DFT results

PbSc₂Se₄ in Pnma; HSE06; calculated smallest direct band-gap energy E_g,dir 2.20 eV; calculated band gap in the presence of spin-orbit coupling 1.74 eV; mass per unit volume 5.89 g/cm³; energy above the lowest-energy combination of other phases 14 meV atom⁻¹; vs measured: PbSc2Se4 (orthorhombic): density = 5.9808 g/cm³ (calculated from X-ray cell)
Li₃Ba₂TaN₄ in C2/c; r2SCAN; calculated smallest direct band-gap energy E_g,dir 2.94 eV
BaSi₂O₅ in Cmce; HSE06; calculated smallest direct band-gap energy E_g,dir 5.90 eV; calculated band gap in the presence of spin-orbit coupling 5.90 eV
Na8BeAl4Si7O24Cl2 in P-4; HSE06; calculated smallest direct band-gap energy E_g,dir 6.15 eV
Li5ReN4 in Pmmn; r2SCANh; calculated smallest direct band-gap energy E_g,dir 4.04 eV; calculated band gap in the presence of spin-orbit coupling 4.04 eV; mass per unit volume 4.31 g/cm³; energy above the lowest-energy combination of other phases -99 meV atom⁻¹
Y₃CuSiS₇ in P6₃; HSE06+D3; calculated smallest direct band-gap energy E_g,dir 2.89 eV; mass per unit volume 4.24 g/cm³; energy above the lowest-energy combination of other phases -45 meV atom⁻¹; vs measured: density = 4.069 g/cm³ (hexagonal, X-ray density)
Cu₃ScO₆ in Cmmm; r2SCAN+U; calculated smallest direct band-gap energy E_g,dir 0.66 eV
CsYTe₄ in P4/nbm; HSE06; calculated smallest direct band-gap energy E_g,dir 1.50 eV
Ba3CoO5 in I4/mcm; HSE06; calculated smallest direct band-gap energy E_g,dir 2.06 eV
Tb2O2Se in P-3m1; HSE06 (remark: 4f levels left out); calculated smallest direct band-gap energy E_g,dir 3.40 eV
ScIn3S6 in R3; HSE06; calculated smallest direct band-gap energy E_g,dir 2.49 eV; mass per unit volume 4.41 g/cm³; energy above the lowest-energy combination of other phases 47 meV atom⁻¹
Zn₂AsI in I-42d; HSE06; calculated smallest direct band-gap energy E_g,dir 2.24 eV